DFT results

crystal  symmetry  case  functional  remark  result
interfacial Sn at coincident Ru(0001)/TaN(0001) (WC type, Ta-terminated)  -  substituting on the most compressed Ru site, one solute atom per 1.01 nm², matched at 16:13 surface cells, rotated by 13.9°, TaN strained by 2.2% and 2.2%  r²SCAN  not checked against measurements; an idealized interface, with no sites tried inside the TaN  solute segregation energy, referenced to a substitutional site in bulk Ru (negative values favour segregation) 0.27 eV
La,Ta co-doped antipolar orthorhombic Pbca ZrO2 with 6.25% La and 6.25% Ta on the cation sites  -  clamped to the polar phase's (001) plane at +2% biaxial strain, in its own lowest orientation, one quasi-random Zr28La2Ta2O64 cell  HSE06 on r²SCAN+rVV10 geometries  not checked against measurements  calculated bandgap (counting any defect levels) 4.99 eV
Mo at the Σ11 [1-10] symmetric tilt grain boundary with (113) boundary plane in fcc Rh  -  substituting for Rh, 2.78 solute atoms per nm²  r²SCAN + Landauer transport  this method missed its lab check on pure metals' clean boundaries; the solute hardly binds there; the solute's site lies off the boundary plane; may not be converged  impurity-induced excess boundary resistance (resistance × area) 0.092 fΩ m²; specific resistance 0.286 fΩ m²; mean reflection coefficient for electrons 40.3 %; ballistic Landauer conductance per unit area 1.410 ×10¹⁵ S/m²
isolated Cr adatom on Re(0001)  -  -  transition-state theory on PBEsol with r²SCAN+rVV10's prefactor  the same calculation in r2SCAN+rVV10 missed its lab check on barriers; functionals disagree on its spin; only a scale, as the barrier is under 3 kT  per-path rate constant for hopping in the lowest-barrier direction at 400 °C 1.2e+11 s⁻¹
adsorbate-free Mo(110)  -  surface Mo atom (bonded to 10 Mo, and to Ti and Br of the adsorbate; 0.1 Å below the adsorbate-free surface's top heavy atom; one of 2 alike) beside intact adsorbed TiBr4, coverage 0.89 per nm²  RPBE ΔSCF on r²SCAN+rVV10 geometries  its lab check passed, but had no case like this; partly dissociated, with a bond stretched by over 18%; at best metastable, as a reacted form is lower  Mo 3d5/2 BE (vs. EF, one-point calibration to experiment) 227.48 eV; XPS chemical shift of Mo 3d5/2 from the substrate component -0.42 eV
antipolar Pbca polymorph of Hf0.5Zr0.5O2 containing 6.25% aluminum in its cation sublattice and 3.12% fluorine in its anion sublattice  -  stress-free, one quasi-random Hf15Zr15Al2O62F2 cell  r²SCAN+rVV10  -  Al effective coordination number 5.8; average bond length lav of Al 1.955 Å; Hf effective coordination number 6.8; average bond length lav of Hf 2.129 Å; Zr effective coordination number 6.8; average bond length lav of Zr 2.145 Å
non-crystalline In–Ga–Zn oxide with [In]:[Ga]:[Zn] = 4:1:1  -  O atom (bonded to 2 In and 2 Ga; 2.86 Å from the defect) at an O vacancy with one H 4.1 Å away (charge -1; as H on metal; the missing O was bonded to 3 In and 1 Ga; the metals nearest to the vacant site are In at 1.6 Å, In at 1.7 Å, In at 2.5 Å, In at 3.3 Å and In at 3.4 Å)  LAK on r²SCAN geometries  such values missed their lab check; a learned potential made the glass; it may ionize in a larger cell; metals trap two of the electrons, and in HSE06 such forms are almost never as stable as charge +1  ¹⁷O QCC (C_Q) 3.60 MHz
Si2H6 adsorbed on bare bixbyite-structured Y2O3(111)  -  coverage 0.52 per nm², intact  r²SCAN+rVV10  not checked against measurements; at best metastable, as a reacted form is lower in r2SCAN+rVV10  adsorption energy, negative when adsorption is favourable -1.43 eV
Si2N2O (amorphous, surface groups per nm²: 1.7 NH2, 3.4 OH, 3.4 NH)  -  etch step (*N)(*O)2SiF + H2O(g) → (*O)2SiF(OH) + *NH (H2O breaking the Si-N back bond), at the Si that starts bonded to F at 1.59, O at 1.62, O at 1.62 and N at 1.70 Å, whose 1.70 Å bond breaks, 1.18 nm² cell  r²SCAN+rVV10  its edge-sharing tetrahedra may be unusually reactive; one patch of a glass that a learned potential made; one site of one small amorphous model; the path runs on past a lower adduct; the surface is metastable, as it has a lower form  length of the newly formed Si–O bond in the product 1.63 Å; length of the newly formed N–H bond in the product 1.01 Å
Si0.5Ge0.5(100)-(2×1), with one Cl on each dimer atom  -  one impact of a neutral 50 eV Ar atom, incident at 75° from the normal, on a line that passes 1.85 Å from Cl 1.9 Å above the top and 1.08 Å from Cl 2.0 Å above the top, slab at 0 K, at the moment of the greatest force on the projectile  RPBE on r²SCAN geometries  not checked against measurements; one trajectory, not a mean  potential energy relative to the slab at rest and the projectile at infinity 7.43 eV
NiSi  Pnma  Ga-O pair (Ga on Si's site and O off-centre on a vacant Ni site), MnP type structure, 96-site supercell, 1.96 Å apart, on lattice sites 2.36 Å apart, sharing no host neighbours, O beside 2 Si  r²SCAN  -  shortest oxygen-silicon distance 1.75 Å; O off-site displacement 1.08 Å
amorphous Ga-Zn oxide (Ga:Zn = 1:2)  -  O atom (bonded to 2 Ga and 1 Zn; 1.77 Å from the defect) at interstitial H (charge -1; as a hydroxyl; nearest metals Zn at 2.4 Å, Ga at 2.6 Å, Zn at 2.6 Å, Ga at 2.6 Å and Zn at 3.0 Å)  r²SCAN  not checked against measurements; a learned potential made the glass; metals trap two of the electrons, and in HSE06 such forms are almost never as stable as charge +1; without the cell's charged background, about 0.2 eV higher per unit of positive charge; with the core hole its sign may differ  initial-state chemical shift of the O 1s binding energy from its mean in the defect-free film 0.29 eV; initial-state chemical shift of the O 1s XPS binding energy from the same atom's defect-free value 0.16 eV
polar orthorhombic HfO2  Pca2_1  zirconium–tantalum complex (ZrHf–TaHf), charge -1, spin 1, about C1 symmetry, nucleus: O with 1 Hf at 2.01 Å, 1 Zr at 2.08 Å and 1 Ta at 2.16 Å, 2.16 Å from the atom with the most spin  HSE06  the electron may be partly the host's own  ¹⁷O A_iso 1.47 MHz; anisotropic ¹⁷O hyperfine coupling constant b (A∥ = a + 2b) 1.43 MHz; nuclear quadrupole coupling constant of ¹⁷O 1.87 MHz; EFG asymmetry parameter η 0.39; Voronoi spin population of the atom 0.071 electrons; s-orbital spin population in the atom's PAW sphere -0.001 electrons
α-cristobalite SiO2(101) with a single-silanol density of 4.9 nm⁻²  -  band of the Si-O stretch of O bonded to Si and Ta (mixed with the Ta-O stretch of O bonded to Si and Ta; one mode per cell) at the reacting site after the step Ta-O-H* + HfCl4 → Ta-O-HfCl3* + HCl (earlier: TaCl5 binds at O-H and loses Cl as HCl, then H2O replaces the grafted group's Cl with OH, releasing HCl (four times)), 1.6 nm² cell  rev-vdW-DF2  the product may have lower forms  average length of the bonds undergoing the stretching vibration 1.629 Å
MgO  -  boron substituting for oxygen (BO), neutral, 3 unpaired electrons, 1e20 defects/cm³  HSE06 (partly with r²SCAN force constants) + T-matrix and Boltzmann transport  the same calculation in r2SCAN missed its lab check; leaves out scattering by the defect's spin or reorientation  phonon thermal conductivity at 300 K with mean free paths limited to 20 nm by boundary scattering 17.3 W/(m K); phonon thermal conductivity at 300 K with mean free paths limited to 100 nm by boundary scattering 27.7 W/(m K); phonon thermal conductivity at 300 K with mean free paths limited to 1000 nm by boundary scattering 38.0 W/(m K)
W2C  P-31m  dissolved Pd, rich limits set by the pure elements or spontaneous vacancies, ignoring other compounds  RPBE on r²SCAN geometries  the same calculation in r2SCAN missed its lab check  equilibrium activation energy for diffusion by the W vacancy mechanism, relative to its most stable site (W-rich limit) 4.11 eV; equilibrium activation energy for diffusion by the W vacancy mechanism, relative to its most stable site (C-rich limit) 4.06 eV
TaCl5* dissociation into TaCl4* and Cl* on Si-terminated TaSi2(10-12) with 13.8 preadsorbed H atoms per nm²  -  1.53 nm² cell  RPBE//rev-vdW-DF2  the surface itself rearranges; any barrier to entering the layer is left out  TS energy vs. gas-phase reactant 1.28 eV
the reaction Hf(NH2)(Cp)* + H* → Hf(NH2)* + CpH* on Hf/N-terminated HfN(100)  -  -  optB88-vdW//rev-vdW-DF2  this method puts whole depositions too far uphill  ΔE_rxn (species adsorbed separately) 1.83 eV
HfZrO4  Pc  scandium substituting for hafnium (ScHf), net spin 2 μB at charge +1 and 1 μB at charge 0  HSE06  the same atoms are lower as another defect; the host also self-traps holes; such energies were too low in their lab check  vertical excitation energy from the VBM to the defect level, initial charge state +1 1.77 eV
polar orthorhombic (Pca21) Hf0.5Zr0.5O2  -  (011) film at -2% biaxial strain, one quasi-random Hf16Zr16O64 cell, uniform polarization reversal with oxygen crossing the cation planes, through Pbcm  r²SCAN  the same calculation in r2SCAN+rVV10 missed its lab check; real films switch at far lower fields  ideal coercive field from the steepest point of the switching energy profile, forward 19.6 MV/cm; Ec (intrinsic, max. path slope, backward) 19.1 MV/cm
tetragonal (P42/nmc) HfO2 with N on 3.12% of the anion sites and H on 3.12% of the anion sites  -  stress-free, Hf32O60N2H2 cell  r²SCAN+rVV10  -  ⟨Z*⟩ of Hf 5.25 e; ⟨Z*⟩ of O -2.66 e; ⟨Z*⟩ of H -0.94 e; ⟨Z*⟩ of N -3.32 e
initially clean W(110) surface with H at a coverage of 4.7 × 10¹⁴ cm⁻²  -  recoil ejection of WH from the surface, kick along the outward normal to the group WH as a whole with ligands that it shared with its neighbours, which has 10 W-W, 1 W-H and 2 H-W bonds to the surface and whose W lies 1.11 Å below the highest atom, 0.85 nm² cell at 0 K, one trajectory after a recoil of 11.4 eV, the departing fragment being the kicked atoms with any ligands that hung on them, less any that have broken away  r²SCAN molecular dynamics  -  height gained by the departing fragment at t = 164.76 fs 3.50 Å; height gained by the departing fragment at t = 217.18 fs 4.01 Å; height gained by the departing fragment at t = 277.25 fs 4.51 Å
non-crystalline In–Ga–Zn oxide with [In]:[Ga]:[Zn] = 2:1:1  -  O atom (bonded to 2 In, 1 Ga and 1 Zn; to 3 In without the defect; 2.45 Å from the defect) at interstitial H (charge -1; as H on metal; nearest metals In at 1.8 Å, In at 1.9 Å, Zn at 2.7 Å, Zn at 3.0 Å and In at 3.2 Å)  HSE06 on r²SCAN geometries  such values missed their lab check; a learned potential made the glass; usually not the lowest form at this charge  ¹⁷O QCC (C_Q) 3.35 MHz
hydroxylated α-Al2O3(0001), with 15.3 bridging OH per nm²  -  band of the symmetric C-H stretch of CH3 bonded to Al (5 modes per cell) at the reacting site after the step O-SiMe3* + Al2Me6 → O-Al2Me5* + SiMe4 (earlier: SiMe3(NMe2) binds at O-H and loses NMe2 as HNMe2), 1.4 nm² cell  rev-vdW-DF2  such values missed their lab check in r2SCAN+rVV10; the product may have lower forms  intensity-weighted centroid of the harmonic frequencies 2898 cm^-1
regular C-C bond with added NH near the interface of SiO2 on the polar faces of 4H-SiC (model 4)  -  1.1 Å into the 4H-SiC from interface 1, the Si face, (0001), of 4H-SiC against SiO2  TASK  one site in one model; shallow levels aren't counted; a lower structure may be missing; the defect moves or rebonds away from this site; its depth differs with its charge  stable charge state in the p-type limit (EF at the top of the 4H-SiC valence band) 1 e; stable charge q for a Fermi energy at the 4H-SiC conduction-band edge 0.00 e
Si3H8* dissociation into SiH3SiHSiH3* and H* on Si-terminated CoSi2(111) with 9.0 preadsorbed Cl atoms per nm²  -  1.12 nm² cell  r²SCAN+rVV10//rev-vdW-DF2  the same calculation in rev-vdW-DF2 missed its lab check on clean surfaces' barriers; the surface itself rearranges; the layer rearranges into a higher form than its reference, and a lower one may exist; may include a further rebuilding of the surface  forward activation barrier from the adsorbed reactant 2.32 eV; ETS − E(separately adsorbed products) 1.68 eV; TS energy vs. gas-phase reactant 1.95 eV
HfSiO4  I41/amd  Sc on Hf's site, with the pure elements as reservoirs  HSE06  a lower state may be missing; a hybrid suits this metal reservoir poorly; not checked against measurements  defect formation energy E^f for a mid-gap Fermi level 0.57 eV; equilibrium charge state for a mid-gap Fermi level -1 e; ΔEf(q = +1) with the Fermi energy at the VBM 3.07 eV; ΔEf(q = -1) with the Fermi energy at the VBM 4.19 eV
adsorbate-free Ru(0001)  -  band of the skeletal bend at C bonded to O and Ru (mixed with the skeletal bend at Ru bonded to C and 9 Ru; 2 modes per cell) at the reacting site after the step Ni(CO)4 → Ni(CO)3* + CO*, 1.0 nm² cell  PBEsol  not checked against measurements; the product may have lower forms  IR intensity per cell with the field normal to the surface 0.0 km/mol
amorphous In-Zn oxide (In:Zn = 5:1)  -  H that isn't a hydroxyl's at an O vacancy holding one H (charge 0; with one electron trapped on metals)  LAK on r²SCAN geometries  not checked against measurements; a learned potential made the glass; such forms are almost never the stable ones; most sites may ionize in a larger cell; some sites ionize in HSE06; some sites have a separate and much higher structure than the next lower charge's  mean value of the isotropic ¹H hyperfine parameter over 7 sites 47 MHz; min a_iso(¹H) over 7 sites 15 MHz; maximum ¹H Fermi contact term among 7 sites 80 MHz; 1σ(A_iso) for ¹H over 7 sites 26 MHz
amorphous InGaZnO4 with a low mass density of 5.24 g cm⁻³  -  In atom (neighbours O at 2.07, 2.08, 2.14, 2.15 and 2.22 Å; nearest metal Zn at 2.98 Å; 6.47 Å from the defect) at an O vacancy holding one H (charge 0; as H on metal; the missing O was bonded to 2 Ga and 1 Zn; nearest metals Ga at 1.7 Å, Zn at 2.0 Å, Ga at 2.3 Å, Zn at 3.0 Å and Zn at 3.4 Å)  HSE06 on r²SCAN geometries  a learned potential made the glass; it may ionize in a larger cell; this form is never the stable one in HSE06  s-orbital spin population in the atom's PAW sphere 0.002 electrons; p spin population ρp inside the atom's PAW sphere 0.001 electrons; on-site d spin population (PAW sphere) 0.001 electrons
strontium and titanium co-doped zinc blende GaN, 25 at.% Sr and 25 at.% Ti on the cation sublattice  -  stress-free, one quasi-random Ga24Sr12Ti12N48 cell  LDA  not checked against measurements  a-axis length 4.724 Å
Ti(OiPr)4 adsorbed on bare β-Si3N4(0001)  -  coverage 0.67 per nm², intact  r²SCAN+rVV10  the surface is metastable, as it has a lower form  net Bader charge of the adsorbate -0.28 e; adsorption-induced vacuum level shift -1.58 eV